Calculated properties

1. Th2Ta2ON4S2 (I4/mmm): r²SCAN net spin moment 0.00 μB/atom
2. NbReTe4 (No. 51): r2SCAN+rVV10 net spin moment 0.00 μB/atom
3. SrAg4Au (P-6m2): PBEsol volume 20.8 Å^3/atom
4. AlCrO3 (R-3), temperature: 300: Boltzmann equation in PET-OMat, on a structure that the potential relaxed and DFT didn't isotropic average of the lattice thermal conductivity κl at 300 K from MLP-based BTE calculations 27.13 W/mK, highest principal lattice thermal conductivity at 300 K from the Peierls–Boltzmann equation with a machine-learned force field 28.41 W/mK, MLIP-BTE phonon thermal conductivity at 300 K, minimised over all directions 26.49 W/mK, lattice thermal conductivity anisotropy ratio κ_max/κ_min at 300 K (BTE, machine-learned potential) 1.07, isotopically pure mean κL at 300 K (MLIP, BTE) 27.30 W/mK, average phonon linewidth as a percentage of frequency at 300 K from a BTE calculation with a machine learning potential (MLP) 0.71 %
5. La2ZnGaN2 (P4mm): r²SCAN width of the hyperbolic energy window 0.25 eV, C* value in CIELAB colour space 22, CIELAB lightness 66, a* 13, CIE b* 18, minimum principal-axis plasma energy ħω_p,min 2.90 eV
6. Rh3B2 (R-3c): r²SCAN shear modulus of elasticity 48 GPa, Young's modulus 134 GPa
7. BaHfS3 (R-3): HSE06 theoretical min. direct gap 3.58 eV
8. MgMnO3 (R-3), temperature: 300, grain: 20: HSE06 (remark: without scattering by spins) lattice thermal conductivity (LTC) along the highest-LTC direction, HSE06-BTE, 300 K 22.96 W/mK, isotopically pure mean κL at 300 K (HSE06, BTE) 21.12 W/mK, a-axis lattice thermal conductivity at 300 K (BTE, HSE06) 22.96 W/mK, phononic thermal conductivity κph parallel to the crystallographic b axis at 300 K from the BTE at the HSE06 level 22.96 W/mK, lattice thermal cond. κ_latt ∥ c (T = 300 K, HSE06, Boltzmann eq.) 16.63 W/mK
9. CoBeAl3 (No. 63): r²SCAN net spin moment 0.00 μB/atom
10. Zr5Pb3 (No. 193): r²SCAN K0 104 GPa
11. Ga3GeSbAs2 (Imm2): r2SCAN+rVV10 formation enthalpy -0.28 eV/atom
12. KZnGaAl2P4 (No. 156): PBEsol calculated density 3.06 g/cm³, energy above the convex hull of competing phases 45 meV atom⁻¹